DFT results

LDA run on Nb₂KCsO₆ in Amm2, No. 38 (remark: doubtful: it includes the strain energy of another functional's geometry) finished: formation energy = -2.78 eV per atom
optB88-vdW run on LiVS2 in C2/m (remark: doubtful: it includes the strain energy of another functional's geometry) finished: formation energy = -1.29 eV per atom
PBEsol run on HgPb₄STe₄ in I4mm, No. 107 finished: formation energy = -0.28 eV per atom
HSE06 run on Rb2MnH4 in I4/mmm (remark: not the ground state; doubtful: it includes the strain energy of another functional's geometry) finished: formation energy = -0.14 eV per atom
PBEsol run on CuAgBrI in P3m1, No. 156 finished: formation energy = -0.33 eV per atom
optB88-vdW run on manganese hexafluorotitanate in Fm3̄m, No. 225 (remark: doubtful: it includes the strain energy of another functional's geometry) finished: formation energy = -3.26 eV per atom
LAK run on TaTiNi2 in P4/mmm (remark: doubtful: it includes the strain energy of another functional's geometry) finished: formation energy = -0.09 eV per atom
MS1 run on In₃Mg₄Ge in P4/mmm, No. 123 finished: formation energy = -0.15 eV per atom
r²SCAN run on Pt₂TiY in P4/mmm, No. 123 finished: formation energy = -1.08 eV per atom
MACE-MPA-0 (machine-learned potential) run on Lu₅SbBi₄ in I4/m, No. 87 finished: formation energy = -0.79 eV per atom
PBEsol run on HfFeMnSi₂ in I4̄m2, No. 119 finished: formation energy = -0.65 eV per atom
r2SCAN+SOC run on W₂ZrMoC₄ in P2/m, No. 10 finished: formation energy = -0.15 eV per atom
PBEsol run on HgIn₄Se₃ in P2/c, No. 13 finished: formation energy = -0.35 eV per atom
r²SCAN run on GaSc₃ in Pm3̄m, No. 221 finished: formation energy = -0.34 eV per atom
PET-MAD-S 1.6 (machine-learned potential) run on Ca2C in Fm-3m finished: formation energy = 0.21 eV per atom
MS2 run on MnPd6In in P4/mmm finished: formation energy = -0.39 eV per atom
PBEsol run on Ba2ScS4 in I4/mmm finished: formation energy = -1.87 eV per atom
mBEEF run on germanium telluride in Pmma, No. 51 (remark: doubtful: it includes the strain energy of another functional's geometry) finished: formation energy = -0.02 eV per atom; vs measured: GeTe (R3m): formation enthalpy = -33.5 kJ/mol
r²SCAN run on ZrY₃O in Pm3̄m, No. 221 finished: formation energy = -1.18 eV per atom
optB88-vdW run on CdAlBr5 in Immm finished: formation energy = -1.13 eV per atom
r²SCAN run on GaB₄As₃P₂ in R3m, No. 160 finished: formation energy = -0.13 eV per atom
HSE06 run on AlMoV₂ in P4₂/mmc, No. 131 (remark: doubtful: it includes the strain energy of another functional's geometry) finished: formation energy = -0.21 eV per atom
rev-vdW-DF2 run on Ti₃STe₅ in P3m1, No. 156 finished: formation energy = -0.84 eV per atom
MS-PBEl run on CoAlWTi₃ in Amm2, No. 38 (remark: doubtful: it includes the strain energy of another functional's geometry) finished: formation energy = -0.28 eV per atom